Calculated properties

YCo4 (I4/mmm) by r2SCAN meta-GGA => per-atom electron population of the occupied Y(4d) states 2.3, occupied Y 4d band center relative to the Fermi level -2.64 eV, per-atom electron population of the occupied Co(3d) states 7.7, occupied Co 3d band center relative to the Fermi level -2.91 eV
Nb5Ru6Sn (No. 71) by r2SCAN meta-GGA => per-atom electron population of the occupied Sn(5p) states 2.7, occupied Sn 5p band center relative to the Fermi level -4.40 eV
HoAuAl (No. 62) by r2SCAN meta-GGA => per-atom electron population of the occupied Ho(5d) states 2.1, occupied Ho 5d band center relative to the Fermi level -2.57 eV, per-atom electron population of the occupied Au(5d) states 9.5, occupied Au 5d band center relative to the Fermi level -5.51 eV, per-atom electron population of the occupied Al(3p) states 2.5, occupied Al 3p band center relative to the Fermi level -2.78 eV
HfZrPt2Sn2 (No. 6) by r2SCAN meta-GGA => per-atom electron population of the occupied Hf(5d) states 2.9, VBM-referenced center of mass of the occupied Hf 5d partial DOS -2.43 eV, per-atom electron population of the occupied Zr(4d) states 3.0, VBM-referenced center of mass of the occupied Zr 4d partial DOS -2.26 eV, per-atom electron population of the occupied Pt(5d) states 8.9, VBM-referenced center of mass of the occupied Pt 5d partial DOS -3.98 eV